Simulation summary

Within r²SCAN + transition-state theory with r²SCAN vibrations, the Al vacancy on Al/Cu-terminated θ-CuAl2(101) (topmost atoms moved to the most favorable positions found, as-cut periodicity retained) (remark: this method missed its lab check on pure metals' adatoms; its lowest form is Al vacancy plus Al on Cu's site plus Cu on Al's site; this form of the face wouldn't be stable in equilibrium; the path runs obliquely to this direction) is found to have a log₁₀(D⊥ / cm² s⁻¹) of the defect at 300 °C, perpendicular to [-1-11] of -7.4.
the W self-adatom on the (321) face of BCC W (bulk-terminated surface) was studied in RPBE + transition-state theory with r²SCAN vibrations (remark: the same calculation in r2SCAN missed its lab check), where its decimal logarithm of the defect diffusivity in cm²/s for surface migration along [-111] at 300 °C equals -10.3, its log₁₀ δD (surface mass transport, cm³/s, 100 °C, along [-111]) equals -31.8, its log₁₀ δD (surface mass transport, cm³/s, 300 °C, along [-111]) equals -24.1 and its log₁₀ δD (surface mass transport, cm³/s, 400 °C, along [-111]) equals -22.0.
Within PBEsol + transition-state theory with r²SCAN vibrations, Cu_ad on the Al-terminated (110) surface of CuAl (C2/m) (ideally truncated crystal, lowest-energy surface termination, cell angle beta of 125 degrees) (remark: the same calculation in r2SCAN missed its lab check on pure metals' adatoms; its lowest form is Cu on Al's site plus Al adatom; a lower path may exist; this ideal face wouldn't be stable in equilibrium) is found to have a log₁₀(D⊥ / cm² s⁻¹) of the defect at 300 °C, perpendicular to [1-10] of -9.1, a log₁₀ δD (surface mass transport, cm³/s, 100 °C, across [1-10], stoichiometric) of -23.7, a log₁₀ δD (surface mass transport, cm³/s, 300 °C, across [1-10], stoichiometric) of -19.1 and a log₁₀ δD (surface mass transport, cm³/s, 400 °C, across [1-10], stoichiometric) of -17.8.
Interstitial titanium (Ti_i) in orthorhombic TiSi2 (Fddd) (axes labelled so that c > b > a) was studied in r²SCAN + transition-state theory with r²SCAN vibrations (remark: this method missed its lab check on diffusion in compounds), where its log10(D_defect,c / cm² s⁻¹) at 300 °C equals -10.3.
Within RPBE + transition-state theory with r²SCAN vibrations, interstitial silicon (Si_i) in cubic RuSi (Pm-3m) (remark: the same calculation in r2SCAN missed its lab check on diffusion in compounds; a lower path may exist) is found to have a log10 Dd (Dd in cm²/s, diffusivity of the defect itself, T = 300 °C) of -3.5.
Within RPBE + transition-state theory with r²SCAN vibrations, interstitial silicon (Si_i) in cubic RhSi (P213) (remark: the same calculation in r2SCAN missed its lab check on diffusion in compounds; its lowest form is Si on Rh's site plus Rh interstitial) is found to have a log10 Dd (Dd in cm²/s, diffusivity of the defect itself, T = 300 °C) of -6.3.
Within RPBE + transition-state theory with r²SCAN vibrations, a silicon vacancy (V_Si) in tetragonal Hf2Si (I4/mcm) (remark: the same calculation in r2SCAN missed its lab check on diffusion in compounds; a lower path may exist) is found to have a base-10 logarithm of the point-defect diffusivity (cm²/s) at 300 °C for migration within the basal plane of -51.0.
An aluminum vacancy (V_Al) in cubic Al3Lu (Pm-3m) was studied in r²SCAN + transition-state theory with r²SCAN vibrations (remark: this method missed its lab check on diffusion in compounds), where its log10 Dd (Dd in cm²/s, diffusivity of the defect itself, T = 300 °C) equals -9.8.
Within r²SCAN + transition-state theory with r²SCAN vibrations, the Al vacancy on the Ca-terminated (100) surface of C15 Al2Ca (bulk-truncated surface, most stable termination) (remark: this method missed its lab check on pure metals' adatoms; its lowest form is Ca vacancy plus Ca on Al's site; uses lower magnetic states in which it wasn't relaxed; this ideal face wouldn't be stable in equilibrium) is found to have a log₁₀ D_defect (cm²/s, 300 °C, faster of two orthogonal surface axes) of -8.7, a log10 of the surface mass-transport diffusivity δD (cm³/s) at 100 °C along the faster of two perpendicular surface axes of the stoichiometric crystal of -25.2, a log10 of the surface mass-transport diffusivity δD (cm³/s) at 300 °C along the faster of two perpendicular surface axes of the stoichiometric crystal of -19.4 and a log10 of the surface mass-transport diffusivity δD (cm³/s) at 400 °C along the faster of two perpendicular surface axes of the stoichiometric crystal of -17.8.
Within r²SCAN + transition-state theory with r²SCAN vibrations, the Hf vacancy on Hf/Si-terminated FeB-type HfSi(110) (ideal cut) (remark: this method missed its lab check on pure metals' adatoms; another, rearranged cut of this plane is lower; this ideal face wouldn't be stable in equilibrium) is found to have a decimal logarithm of the defect diffusivity in cm²/s for surface migration along [001] at 300 °C of -34.1.
a vacant Rh site at the Al-terminated (111) facet of RhAl (structure type CsCl) (bulk-truncated surface, most stable termination) was studied in RPBE + transition-state theory with r²SCAN vibrations (remark: the same calculation in r2SCAN missed its lab check on pure metals' adatoms; this ideal face wouldn't be stable in equilibrium), where its log10[D_defect (cm²/s)] at T = 300 °C equals -20.8, its log₁₀ δD (surface mass transport, cm³/s, 100 °C, stoichiometric) equals -48.2, its log₁₀ δD (surface mass transport, cm³/s, 300 °C, stoichiometric) equals -35.4 and its log₁₀ δD (surface mass transport, cm³/s, 400 °C, stoichiometric) equals -31.9.
Within RPBE + transition-state theory with r²SCAN vibrations, a lutetium vacancy (V_Lu) in cubic Al2Lu (Fd-3m) (remark: the same calculation in r2SCAN missed its lab check on diffusion in compounds) is found to have a log10 Dd (Dd in cm²/s, diffusivity of the defect itself, T = 300 °C) of -9.4.
Within PBEsol + transition-state theory with r²SCAN vibrations, the Ir adatom on the MnP-type IrSi(010) surface with mixed Ir/Si termination (bulk-terminated surface) (remark: the same calculation in r2SCAN missed its lab check on pure metals' adatoms; the perfect crystal would probably distort at 0 K; a lower path may exist; this ideal face wouldn't be stable in equilibrium; the crystal distorts easily, so it may depend on the cell) is found to have a log₁₀(D⊥ / cm² s⁻¹) of the defect at 300 °C, perpendicular to [100] of -22.8.
Within PBEsol + transition-state theory with r²SCAN vibrations, V_Co-V_Si divacancy in cubic CoSi2 (Fm-3m) (remark: the same calculation in r2SCAN missed its lab check on diffusion in compounds; the vibrations may not be converged with the k-points; the vibrations' electronic state is unsure) is found to have a log10 Dd (Dd in cm²/s, diffusivity of the defect itself, T = 300 °C) of -11.2.
Within r²SCAN + transition-state theory with r²SCAN vibrations, interstitial aluminum (Al_i) in trigonal Pd2Al3 (P-3m1) (remark: this method missed its lab check on diffusion in compounds) is found to have a base-10 logarithm of the point-defect diffusivity (cm²/s) at 300 °C for migration within the basal plane of -10.8.
atomic Lu(ads) on the Lu-terminated (010) plane of CrB-type LuSi (bulk-truncated surface, most stable termination) was studied in r²SCAN + transition-state theory with r²SCAN vibrations (remark: this method missed its lab check on pure metals' adatoms; uses lower magnetic states in which it wasn't relaxed; this ideal face wouldn't be stable in equilibrium), where its log₁₀(D⊥ / cm² s⁻¹) of the defect at 300 °C, perpendicular to [001] equals -11.1, its log₁₀ δD (surface mass transport, cm³/s, 100 °C, across [001], stoichiometric) equals -55.1, its log₁₀ δD (surface mass transport, cm³/s, 300 °C, across [001], stoichiometric) equals -39.0 and its log₁₀ δD (surface mass transport, cm³/s, 400 °C, across [001], stoichiometric) equals -34.5.